[DFT-PBEsol] Ag₄Ru₅ [I4/mmm]: formation energy = 0.19 eV/atom
[DFT-PBEsol] Au2MnSiSe4 [I-42m]: formation energy = -0.12 eV/atom
[DFT (LDA)] NbCo2Sn [Fm-3m]: formation energy = -0.20 eV/atom
[DFT-PBEsol] ordered Mo₂.₅W₀.₅Ru₂ [P4/mmm]: formation energy = 0.25 eV/atom
[SCAN] Sn₃Zn₃Se₅Te [P3m1]: formation energy = -0.39 eV/atom
[DFT (r2SCAN)] Ga₃PAsSb [P3m1], P3m1 configuration, 17% heteroatomic pairs: formation energy = -0.34 eV/atom
[DFT (r2SCAN)] Na₃PO₄ [Pnma]: formation energy = -2.35 eV/atom; vs expt.: Na3PO4 (tetragonal, P-421c): formation enthalpy = -1917 kJ/mol (298 K)
[DFT (LDA)] SnSi2 [Pm] (remark: doubtful: it includes the strain energy of another functional's geometry): formation energy = 0.12 eV/atom
[r²SCAN+D3(BJ)] Ge3SSe3Te2 [P3m1]: formation energy = -0.08 eV/atom
[DFT-PBEsol] Ni₃Rh₃Al₂ [Pmmm]: formation energy = -0.47 eV/atom
[RPA@r²SCAN] RbSbTe₂ [R3m] (remark: doubtful: it includes the strain energy of another functional's geometry): formation energy = -0.56 eV/atom
[DFT (LDA)] Hg₆SSe₂Te₃ [Pmm2] (remark: doubtful: it includes the strain energy of another functional's geometry): formation energy = -0.18 eV/atom